Task: estimate the SevenNet-l3i5 (machine-learned potential) result for a (0 0 1) slab of CsF2 in No. 139 (t_film = 10.7 Å).
Answer: E_surf 0.18 J m⁻²

Task: estimate the DFT-LDA result for a (1 1 0) slab of WRu2Si in No. 123 (t_film = 8.1 Å) (remark: doubtful: it includes the strain energy of another functional's geometry).
Answer: E_surf 2.94 J m⁻²